* O3-NaCoO2 (R-3m): r²SCAN+U V/N 9.3 A^3/atom
* EuRu4B4 (P42/nmc): GGA-PBE E_form -0.33 eV atom⁻¹